Simulation summary

formula, symmetry, case, theory, result
Na4WO5, P-1, -, DFT (r2SCAN), shear modulus of elasticity 48 GPa; elastic modulus 117 GPa
ZnPSeS2, C2/m, -, DFT (r2SCAN), B0 24 GPa
MgBr2, P-3m1, (0001) surface, r²SCAN+rVV10, surface energy σ 0.1 J m⁻²
intermetallic ZrNbCo4, F-43m, (111) surface, DFT (r2SCAN), F adsorption energy (r2SCAN) -2.408 eV
intermetallic Hf2Al, I4/mcm, (211) surface, DFT-PBEsol, surface energy σ 1.9 J m⁻²
FeCoSi2 (iron cobalt silicide), P21, (100) surface, DFT (r2SCAN), surface energy σ 2.2 J m⁻²
intermetallic Ca2Ni2Zn, Immm, -, r²SCAN+rVV10, Wulff shape elongation 1.09; equilibrium morphology flatness 1.14; fraction of the Wulff shape covered by the predominant {hkl} family 28 %; weighted surface energy γ̄ (Wulff shape) 1.073 J m⁻²; E_form (5 nm NP) -0.027 eV atom⁻¹; sphericity of the equilibrium crystal shape 0.95
Y2Ni21B6 (yttrium nickel boride), Fm-3m, "(111) surface, no spin", DFT (r2SCAN), surface energy σ 2.1 J m⁻²
CCaN2, R-3m, -, hybrid DFT (HSE06), "calculated smallest direct band-gap energy Eg,dir 5.64 eV"
OsGa15Bi8P8 (osmium gallium bismuth phosphide), C2, -, r²SCAN+rVV10, enthalpy of formation -0.1 eV atom⁻¹
alpha-B, R-3m, -, DFT (r2SCAN), net magnetic moment μ 0.0 μB/atom
Sr4InO5 (strontium indium oxide), I4, -, DFT (r2SCAN), enthalpy of formation -2.6 eV atom⁻¹